Ti5In4Al (P4/mmm), (101) surface, 8.7 Å film; LDA+SOC; density of electronic states g(E) within roughly 0.2 eV on either side of the Fermi level: 1.182 states/eV per atom
SrCoNi2 (R-3m), (11-20) facet, 6.0-Å-thick slab; mBEEF (remark: doubtful: it includes the strain energy of another functional's geometry); surface energy σ: 1.25 J m-2
Ga5AlN5As (Cm), oxygen replacing nitrogen (site 3 of 5), 1/15 substitution; r2SCAN+D4; density of electronic states g(E) within roughly 0.4 eV on either side of the Fermi level: 0.069 states/eV per atom
MgSc2RuC (P4/mmm), neutral Sc vacancy, 30-atom cell, from the pure elements; GAM (remark: doubtful: it includes the strain energy of another functional's geometry); formation energy: 3.55 eV